Computed values

1. CuFe2Ti3 (P4/mmm): r²SCAN mean Bader charge (Ti) 1.24 e, mean Bader charge (Fe) -1.28 e, mean Bader charge (Cu) -1.14 e
2. La2Au3InGa4 (P-4m2): r²SCAN mean Bader charge (La) 1.60 e, mean Bader charge (Au) -1.26 e, mean Bader charge (In) 0.06 e, mean Bader charge (Ga) 0.13 e